DFT results

[r2SCAN] CuN₂Ti₄(10-17) surface [R-3m]: surface energy = 1.73 J/m^2
[r2SCAN] Ni₂₅Si₉(11-20) surface [P-3], nonmagnetic calculation: surface energy = 2.31 J/m^2
[r2SCAN+rVV10] BaBi₃Ca(101) surface [Pnna]: surface energy = 0.54 J/m^2
[r2SCAN] ordered DySe₀.₅S₀.₅(02-21) surface [R3m]: surface energy = 1.14 J/m^2
[r2SCAN+rVV10] Cu2HgSnTe3Se [Cm], (001) surface: surface energy = 0.42 J/m^2
[r2SCAN] AgAlS₄Zn₂(001) surface [I-42m]: surface energy = 0.63 J/m^2
[r2SCAN] AlFeNb(011) surface [Amm2]: surface energy = 2.43 J/m^2
[r2SCAN] BaGeS₄Zn(100) surface [I222]: surface energy = 0.26 J/m^2
[r2SCAN] HgGa2O4 [Fd-3m], (311) surface (remark: may be polar): surface energy = 1.10 J/m^2
[r2SCAN] Hf₃HgN(011) surface [Cmcm]: surface energy = 1.89 J/m^2
[r2SCAN] Ru5Ir7 [Cm], (11-2) surface: surface energy = 3.10 J/m^2
[r2SCAN] monoclinic AlNbO₄(001) surface: surface energy = 0.59 J/m^2
[r2SCAN] Mg₂Na₂O₃(11-3) surface [P2₁/c]: surface energy = 0.96 J/m^2
[r2SCAN] Ir₃Sm₅(100) surface [P4/ncc]: surface energy = 1.19 J/m^2
[r2SCAN] Sc2CoGeSi [C2/m], (001) surface: surface energy = 1.28 J/m^2
[r2SCAN] LaNi₂Rh₃(10-11) surface [P6/mmm], nonmagnetic calculation: surface energy = 2.04 J/m^2
[r2SCAN] MoPd₄(0001) surface [R-3m]: surface energy = 1.37 J/m^2
[r2SCAN+rVV10] rock-salt SnAs [Fm-3m], (110) surface: surface energy = 0.70 J/m^2
[r2SCAN] Au₅Cu₇(20-1) surface [C2/m]: surface energy = 1.22 J/m^2
[r2SCAN] inverse spinel O₄SnZn₂(110) surface [Imma]: surface energy = 1.19 J/m^2
[r2SCAN] PrPt3Cu2 [P6/mmm], (10-11) surface: surface energy = 1.71 J/m^2
[r2SCAN] Ag₂CdSSe₃Sn(11-2) surface [Cm]: surface energy = 0.37 J/m^2
[r2SCAN] MgO₆V₂(111) surface [C2/m]: surface energy = 0.57 J/m^2
[r2SCAN] CaCu5-type Cu₅Sr(20-21) surface: surface energy = 1.12 J/m^2
[r2SCAN+rVV10] RbSbTe₂(10-11) surface [R-3m]: surface energy = 0.28 J/m^2
[r2SCAN] Mg₄O₁₆Ti₅Zr(01-2) surface [P1]: surface energy = 1.16 J/m^2
[r2SCAN] Mo₄Ta₃Ti₂(001) surface [I4/mmm]: surface energy = 2.52 J/m^2
[r2SCAN] B₂BiInO₆(110) surface [C2]: surface energy = 0.69 J/m^2
[r2SCAN] BiCa₂K₃O₆(001) surface [C2/m]: surface energy = 0.77 J/m^2
[r2SCAN] Ga₂SnTe(111) surface [I-42d]: surface energy = 0.57 J/m^2
[r2SCAN] HfIrCu [Cmcm], (110) surface: surface energy = 2.21 J/m^2
[r2SCAN] As₇Ca₈F₈Mg₈O₃₂Sb(110) surface [C2]: surface energy = 1.03 J/m^2